Computed values

| Compound | Space group | Functional | Formation enthalpy [eV atom⁻¹] |
|---|---|---|---|
| SrNdAuTe3 | Cmcm | r²SCAN+rVV10 | -1.40 |